Calculated properties

Formula  System  Functional  Remark  Result
bare α-Al2O3(0001)  surface Al atom (bonded to 3 O, and to O of the adsorbate; 0.5 Å above the adsorbate-free surface's top heavy atom) beside reacted EtCOOH (split into C3H5O2 (on Al) and H (on O)), coverage 0.73 per nm²  PBEsol ΔSCF on r²SCAN+rVV10 geometries  its calibration, in a metal, may not carry over; other products may be lower  Al 2p3/2 BE (vs. E_vac of the adsorbate-free surface, one-point calibration to experiment) 78.64 eV
bare Al(111) slab  surface Al atom (bonded to 9 Al, and to B of the adsorbate; 0.2 Å above the adsorbate-free surface's top heavy atom) beside intact adsorbed BCl3, coverage = 0.91/nm2  PBEsol ΔSCF on r²SCAN+rVV10 geometries  its lab check passed, but had no case like this  Al 2p3/2 BE (vs. EF, one-point calibration to experiment) 72.47 eV; binding energy offset of the aluminum 2p3/2 photoemission peak from the substrate's own peak -0.17 eV